compound; symmetry; system; functional; remark; result
ordered Sn0.5Ge1.5SiN4; Pm; [010] axis strained uniaxially by +1.6%; GGA-PBEsol; -; "maximum distance from N to its first-shell neighbors 2.009 Å; mean lateral strain ε_lat -0.321 %"
cubic indium germanate; -; (110) in-plane biaxial strain of -0.5%; GGA-PBE; -; "strain-induced change in total energy 0.510 meV/atom; average in-plane normal stress (+ tensile, − compressive) -1.503 GPa"
marcasite iron disulfide; Pnnm; [001] axis strained uniaxially by +0.8%; PET-MAD-S 1.6+D3(BJ) (machine-learned potential); -; "strain-induced change in total energy 0.754 meV/atom; longitudinal stress in uniaxial tension (+) or compression (−) 2.236 GPa"
SnCdO2; P4mm; -; rVV10; -; formation energy -1.14 eV per atom
Na2SO; P31m; -; GGA-PBE; doubtful; orientationally averaged effective hole mass (harmonic average) 2.901 m_0
Fe3PtB4; Imm2; -; MACE-MPA-0 (machine-learned potential); doubtful: it relaxed to a cell whose proportions differ from the given one's by over 8%; lowest optical phonon frequency at Γ (imaginary shown as negative) 59.98 1/cm
SrZrPd4Si4; P4mm; -; GGA-PBE; -; "lattice parameter a 4.196 Å; unit cell dimension c 9.951 Å; D_calc 6.794 g/cm^3; mean nearest-neighbour distance 2.557 Å"
rock-salt tin antimonide; -; -; GGA-PBEsol; -; single-crystal elastic constant C44 13.33 GPa
IrRhCo2; R-3m; -; GGA-PBEsol; -; volume per atom 12.4 Å^3/atom
Fe3NiB2; Fmm2; +3.6% shear strain between [100] and [010]; GGA-PBE; -; magnetization M 1.05 μ_B/atom
TiPd4AuZn2; R-3m; -; PET-MAD-S 1.6 (machine-learned potential); -; lowest optical phonon frequency at Γ (imaginary shown as negative) 60.48 1/cm
ordered GeS0.5Se0.5; -; nanosheet, biaxial in-plane strain ε = +1.5%; GGA-PBEsol; without LO-TO splitting; highest phonon wavenumber at q = 0 (without LO–TO splitting) 317 1/cm